DFT results

## Cu3Al in Pmmn, #59, copper vacancy defect (VCu), site of multiplicity 4 and symmetry m.., with the a axis shorter than b
PBEsol + dilute-defect thermodynamics results
remark: the same calculation in r2SCAN missed its lab check on diffusion in compounds
effective formation energy at 300 °C in the stoichiometric crystal: 1.07 eV
apparent defect formation energy at 300 °C, 0.2 at.% excess Al: 0.98 eV
apparent defect formation energy at 300 °C, 0.2 at.% excess Cu: 1.17 eV